compound, case, theory, remark, minimum O-Ti distance between adsorbate O and surface Ti [Å]
"Hf(OiPr)4 adsorbed on TiN(111), with a full layer of O in the places of the next N", "undissociated, 0.68 molecules/nm²", vdW-DF2, "an idealized termination; at best metastable, as a reacted form is lower in r2SCAN+rVV10; a bond of the surface opens", 1.98